Computed values

tetragonal ScCrO4 (110) surface [I41/amd, tetragonal], d_slab = 4.8 Å | PBEsol+SOC (remark: doubtful: it includes the strain energy of another functional's geometry) | specific surface energy: 0.75 J m-2
tetragonal YZnIn6 [P4/mmm, tetragonal], point defect Zn(Y)^{0}, pure-element reservoirs, 32-atom supercell | PBEsol | ΔE_f: 2.31 eV
MgZn3S2Te2 [Pm] | r²SCAN | cell parameter a: 6.676 Å | b-axis length: 4.088 Å | lattice parameter c: 7.250 Å
orthorhombic RuSb (010) surface [Pnma, orthorhombic], d_slab = 9.5 Å | PBEsol | specific surface energy: 1.72 J m-2
β-dichromium nitride, point defect W(Cr), on 1 of 18 sublattice sites | r²SCAN | D(E) averaged from about 0.4 eV below to about 0.4 eV above E_F: 1.002 states/eV per atom
rhombohedral Ti2V2CN3 (11-20) surface [R-3m, rhombohedral], d_slab = 5.9 Å | LDA | work function Φ: 4.13 eV
trigonal In2GaP2As [P-3m1, trigonal] | mTASK | D(E) averaged from about 0.2 eV below to about 0.2 eV above E_F: 0.419 states/eV per atom
orthorhombic scandium oxybromide (ScOBr) [Pmmn, orthorhombic], 2D sheet, 2-layer slab | rVV10 | electron affinity (EA): 4.13 eV
Cu2ZrF8 [I422], (101) surface, 4.7 Å film | HISS | total magnetic moment per atom: 0.18 μB/atom
orthorhombic Sr2LaNbN4 [Pmn21, orthorhombic], point defect Vac(N)^{0} (site 2 of 3), 32-atom simulation cell | r²SCAN | max. displacement of host atoms: 0.196 Å
KCNS, thin (010)-oriented layer, ≈13 Å thick, S → Te substitution at the outermost S sites | HSE06@PBE | theoretical smallest direct gap: 4.626 eV
trigonal Co3Si2 (10-10) surface [P-3m1, trigonal], d_slab = 9.7 Å | HISS (remark: doubtful: it includes the strain energy of another functional's geometry) | specific surface energy: 3.40 J m-2
hexagonal copper(III) fluoride (CuF3) [P6322, hexagonal], point defect Zn(Cu), on 1 of 6 sublattice sites | PBEsol+DMFT | max. long-lived d moment (PM state): 1.778 μ_B | maximum instantaneous local moment of a d shell: 1.835 μ_B
monoclinic BaAg2SiSe2Te2 (100) surface [C2, monoclinic], d_slab = 14.7 Å | HSE06 | specific surface energy: 0.16 J m-2
rhombohedral NaLiMn2Cl6 [R3, rhombohedral] | r2SCAN+rVV10 | Hill shear modulus: 14.85 GPa | VRH Young's modulus: 39.07 GPa | max. Γ phonon freq. (computed cell): 260.9 cm-1 | largest local magnetic moment (spin contribution): 4.564 μ_B | orbital moment m_orb of the most strongly magnetic element: 0.001 μ_B | formation energy referenced to the R-3 phases of NaMnCl3 and LiMnCl3: 4.224 meV per atom
layered perovskite Rb2NiF4, point defect Vac(Ni)^{0}, 28-atom simulation cell | HSE06 | net spin magnetic moment per cell: 0.000 μ_B | largest local magnetic moment (spin contribution): 1.732 μ_B
orthorhombic HfMoN2 [Pnma, orthorhombic] | HSE06 (remark: doubtful: it includes the strain energy of another functional's geometry) | formation energy from the elements: -1.15 eV per atom
tetragonal TiCoAgAl [P4mm, tetragonal], point defect Al(Ag)^{0}, 32-atom simulation cell | LDA | D(E) averaged from about 0.4 eV below to about 0.4 eV above E_F: 0.879 states/eV per atom | net spin magnetic moment per cell: 0.000 μ_B | largest local magnetic moment (spin contribution): 0.000 μ_B
Fr3HBr2 [P-3m1] | HSE06 | theoretical energy band gap: 3.46 eV
tetragonal tungsten(VI) oxide [P4/ncc, tetragonal], point defect Pd(W), on 1 of 8 sublattice sites | PBEsol (remark: doubtful: the cell isn't fully relaxed) | net spin magnetic moment per cell: 2 μ_B | largest local magnetic moment (spin contribution): 0.636 μ_B
monoclinic Ga4AlP3As2 [Cm, monoclinic], point defect Al(As)^{0} (next to 2 Al and 2 Ga), 30-atom simulation cell | HSE06 (remark: doubtful: the moment doesn't fit the electron count, so bands are partly filled on this k-mesh) | theoretical width of the largest electronic gap close to E_F: 0.559 eV | theoretical electronic gap between occupied and empty levels: 0.000 eV | net spin magnetic moment per cell: 1 μ_B | largest local magnetic moment (spin contribution): 0.134 μ_B
tetragonal Nb2Ni9Cu [P4/mmm, tetragonal], point defect Co(Cu), on 1 of 4 sublattice sites | r2SCAN+rVV10 | ΔE_sub: 0.19 eV
antimony triselenide (Sb2Se3), point defect Bi(Se) (site 1 of 2) in a sheet, on 1 of 18 sublattice sites | PBEsol (remark: doubtful: the result may have an error that comes from the set-up or the analysis) | work function Φ: 4.43 eV
monoclinic PtNiCu3 [C2, monoclinic], point defect Fe(Ni), on 1 of 7 sublattice sites | r2SCAN+rVV10 (remark: doubtful: it includes the strain energy of another functional's geometry) | ΔE_sub: -0.03 eV
rhombohedral MgCdSTe (11-20) surface [R3m, rhombohedral], d_slab = 4.3 Å | AM05 (remark: doubtful: it includes the strain energy of another functional's geometry) | specific surface energy: 0.27 J m-2
orthorhombic ordered Mg0.25Zn0.75O [Cmmm, orthorhombic], point defect Vac(O)^{0} (next to 1 Mg and 5 Zn), 32-atom simulation cell | HSE06 | average outward displacement of the defect's nearest neighbors: -0.062 Å | max. displacement of host atoms: 0.249 Å
tetragonal Mg2RuPt9 [P4/mmm, tetragonal], point defect Vac(Mg)^{0}, 24-atom simulation cell | r²SCAN | average outward displacement of the defect's nearest neighbors: -0.038 Å | max. displacement of host atoms: 0.073 Å
tetragonal La2Cu2Ga [P4/mbm, tetragonal] | PBEsol (remark: without LO-TO splitting) | highest optical phonon frequency at Γ: 194 cm-1
Rh6SnSb [Fm-3m], neutral Rh vacancy, 32-atom cell | optB88-vdW | D(E) averaged from about 0.4 eV below to about 0.4 eV above E_F: 1.053 states/eV per atom
orthorhombic TaPd6Cu5 (010) surface [Cmmm, orthorhombic], d_slab = 11.8 Å | r²SCAN | specific surface energy: 1.60 J m-2
chalcopyrite CdGeP2 [I-42d], V substituting for Cd, 25% V | r²SCAN | cell parameter a: 5.738 Å | lattice parameter c: 10.70 Å | avg. dopant–NN distance (4 neighbors): 2.423 Å | lattice volume change on a per-atom basis: -1.970 %
trigonal BaYPd2Ga2 (11-20) surface [P-3m1, trigonal], d_slab = 9.0 Å | r²SCAN | average nearest-neighbor distance: 2.735 Å | extent of the slab's atomic coordinates along the surface normal: 6.994 Å | minimum nearest-neighbour distance: 2.503 Å